DFT results

According to r²SCAN, Na₃PtO₄ [P2/c, No. 13] has a density of 5.89 g cm⁻³, a decomposition energy (negative if stable) of 10 meV per atom and a cohesive energy (E_coh) of 3.82 eV per atom.

According to r2SCAN+U, MgCoO₂ [P2₁/m, No. 11] has a density of 5.04 g cm⁻³ and a decomposition energy (negative if stable) of 4 meV per atom.